{"formula": "Zr4V2C3N3", "sg": "P3m1, #156", "case": "Mn-for-vanadium substitution (Mn_V) (next to 3 C and 3 N), 1 out of 6", "xc": "PBEsol+DMFT", "maximum dynamically screened moment of a d shell in the paramagnetic state [Bohr magnetons]": 1.043, "instantaneous d-shell moment (maximum over sites) [Bohr magnetons]": 2.183}
{"formula": "MgV2Ga4", "sg": "I4/mmm, #139", "case": "Zr-for-vanadium substitution (Zr_V), 1 out of 8", "xc": "PBEsol+DMFT", "remark": "doubtful: the result may owe much to the strain of another method's geometry", "maximum dynamically screened moment of a d shell in the paramagnetic state [Bohr magnetons]": 0.922, "instantaneous d-shell moment (maximum over sites) [Bohr magnetons]": 2.118}
{"formula": "Ta3Co6AsP5", "sg": "P31m", "case": "middle pair", "xc": "PBEsol+DMFT", "maximum dynamically screened moment of a d shell in the paramagnetic state [Bohr magnetons]": 0.101, "instantaneous d-shell moment (maximum over sites) [Bohr magnetons]": 1.359}
{"formula": "LaCrAs2", "case": "(11-20) film, about 8 Å thick (on the ordered crystal's own axes), with Y for the outermost La", "xc": "PBEsol+DMFT", "maximum dynamically screened moment of a d shell in the paramagnetic state [Bohr magnetons]": 4.367, "instantaneous d-shell moment (maximum over sites) [Bohr magnetons]": 4.447}